DFT results

Crystal, Space group, System, Theory, Result
monoclinic intermetallic MnFe4Co3, Pm, -1% uniaxial strain along [001], PET-OMat-S (machine-learned potential), ΔE vs. the undeformed cell 0.996 meV per atom; uniaxial tensile stress (negative in compression) -2.823 GPa
monoclinic platinum palladium nickel silicide (PtPdNi2Si4), Pm, +1.2% biaxial strain in the (100) plane, PET-OMat-S (machine-learned potential), "ΔE vs. the undeformed cell 2.368 meV per atom; average in-plane normal stress (+ tensile, − compressive) 2.303 GPa"
ScAlO3, R32, +1.5% biaxial strain in the (10-10) plane, rigid-ion Morse (force field), "ΔE vs. the undeformed cell 5.333 meV per atom; average in-plane normal stress (+ tensile, − compressive) 5.530 GPa"
tetragonal perovskite PTO, -, "+1.6% uniaxial strain along [001], other dimensions held", PW91, ΔE vs. the undeformed cell 0.442 meV per atom; uniaxial tensile stress (negative in compression) 0.732 GPa
tetragonal indium gallium scandium nitride (InGa2ScN4), P-42m, +1% uniaxial strain along [100], MACE-MPA-0 (machine-learned potential), ΔE vs. the undeformed cell 0.367 meV per atom; uniaxial tensile stress (negative in compression) 0.890 GPa
InBP2, R3m, -2.4% biaxial strain in the (0001) plane, PET-OMAD-S (machine-learned potential), "ΔE vs. the undeformed cell 9.157 meV per atom; average in-plane normal stress (+ tensile, − compressive) -3.425 GPa"
trigonal intermetallic Ir2TlPb2, P-3m1, "+2.4% uniaxial strain along [0001], other dimensions held", PET-OMat-S (machine-learned potential), ΔE vs. the undeformed cell 4.079 meV per atom; uniaxial tensile stress (negative in compression) 2.324 GPa
monoclinic Sb4S3Te3, C2/m, +1% biaxial strain in the (001) plane, MACE-MPA-0+D3(BJ) (machine-learned potential), "ΔE vs. the undeformed cell 0.752 meV per atom; average in-plane normal stress (+ tensile, − compressive) 0.414 GPa"
Zr2AlC MAX phase, -, -3% biaxial strain in the (0001) plane, MACE-MPA-0 (machine-learned potential), "ΔE vs. the undeformed cell 26.31 meV per atom; average in-plane normal stress (+ tensile, − compressive) -8.269 GPa"
orthorhombic aluminium titanate, Cmc21, +1% uniaxial strain along [010], PBEsol, ΔE vs. the undeformed cell 0.769 meV per atom; uniaxial tensile stress (negative in compression) 2.662 GPa
tetragonal strontium hafnium titanium oxide (Sr2HfTiO6), I4/m, +3% biaxial strain in the (001) plane, MACE-MPA-0 (machine-learned potential), "ΔE vs. the undeformed cell 20.22 meV per atom; average in-plane normal stress (+ tensile, − compressive) 7.933 GPa"
rutile SnO2, P42/mnm, +1.5% biaxial strain in the (001) plane, PBE, "ΔE vs. the undeformed cell 4.187 meV per atom; average in-plane normal stress (+ tensile, − compressive) 3.671 GPa"